According to r2SCAN, Na5Hf2F13 in C2/m has a calculated direct gap E_g^dir of 7.60 eV and a calculated SOC-corrected band gap of 7.59 eV. At the r2SCAN level, AcP3O9 in C2221 shows an Ac-site V_zz of 22.0 ×10²¹ V/m² and an Ac quadrupolar asymmetry parameter η_Q of 0.91.